First-principles data

PBEsol gives tetragonal Ga₂In₃As₂Sb₃(100) (I-4m2, tetragonal) (film 8.7 angstroms in thickness) a surface formation energy of 0.48 J m-2.
BEEF-vdW predicts that AgCu3 (R-3m) (remark: doubtful: it includes the strain energy of another functional's geometry) has a ΔHf of 0.11 eV/atom.
HSE06 gives the Mo_V defect in tetragonal Ru₂VSi (P4/mmm, tetragonal) (substitution level 1/8) (remark: doubtful: the cell isn't fully relaxed) a DOS within ~0.4 eV of EF of 0.151 states/eV per atom, a spin polarization around the Fermi energy of 82.59 %, a total spin magnetic moment of the cell of 9.055 μB and a highest spin moment of any atom of 1.523 μB.
HSE06 predicts that a neutral Sb vacancy (site 5 of 5) in InGa5AsSb5 (P3m1) (36-atom cell, from the pure elements) (remark: doubtful: it includes the strain energy of another functional's geometry) has an E_form of 1.90 eV.
r2SCAN+rVV10 gives N substituting for O (site 3 of 6) in CuI2O6 (P21) (1 in 24) (remark: doubtful: it includes the strain energy of another functional's geometry) a substitutional energy of 4.14 eV.
MS-B86bl predicts that the As_Se defect (next to 3 Zr) in trigonal ZrHf₂Se₂Te₄ (P3m1, trigonal) (substitution level 1/8) has a DOS within ~0.4 eV of EF of 0.212 states/eV per atom.
PET-OMat-S (machine-learned potential) gives Cd3HgZn2Te6 (P3m1) a c44 of 13.37 GPa and a Poisson's ratio (Voigt–Reuss–Hill average) of 0.319.
r2SCAN+D4+SOC gives the Ag_Al× defect (site 4 of 4) in monoclinic Al₅Ga₂Ag (C2/m, monoclinic) (cell size N_atoms = 32) a DOS within ~0.4 eV of EF of 0.329 states/eV per atom.
MACE-MPA-0 (machine-learned potential) predicts that O substituting for N in Ca3N (P63/mcm) (1 in 6) has a substitutional energy of -3.57 eV.
r²SCAN gives the (010) surface of ScNiP (Pnma) (5.6 Å film) a surface formation energy of 2.06 J m-2.
HSE06 predicts that the Sr_Rb defect in tetragonal Ca₂KRbSb₂ (P4mm, tetragonal) (substitution level 1/4) has a calculated widest DOS gap near the Fermi level EF of 1.238 eV, a calculated E_gap (HOMO-LUMO) of 0.099 eV, a total spin magnetic moment of the cell of 0.999 μB and a highest spin moment of any atom of 0.034 μB.
PBEsol predicts that orthorhombic SnNb₆GeC₂ (Amm2, orthorhombic) has a ΔHf of -0.54 eV/atom.
PBEsol predicts that a (110) film of GaN (about 8 Å thick, with In for the outermost Ga) has an absorbed-to-incident intensity ratio I_abs/I0 at 589 nm (free-standing film) of 10.65 % and an absorbed-to-incident intensity ratio I_abs/I0 at 193 nm (free-standing film) of 19.16 %.
LDA predicts that monoclinic ordered Cs₀.₄Li₀.₆I(010) (C2/m, monoclinic) (film 7.0 angstroms in thickness) has a valence band maximum below the vacuum level of 5.13 eV.
PBEsol gives a (110)-oriented film of ordered W₀.₅Mo₀.₅Pt₂ (thickness ~8 Å, Ti replacing the outermost Mo atoms) a work function Φ of 5.00 eV.
HSE06 gives rhombohedral Ga₄Pd₂RhBa(11-20) (R-3m, rhombohedral) (film 8.5 angstroms in thickness) (remark: doubtful: it includes the strain energy of another functional's geometry) a surface formation energy of 0.87 J m-2.